First-principles data

crystal; symmetry; case; functional; remark; density of states within about 0.2 eV of the Fermi level [states/eV per atom]
Pt3Pd5; R-3m; on the lattice of Pt3Ag5; HISS; doubtful; 1.286
Ti2TaCN2; Imm2; -; LDA (VWN); -; 0.374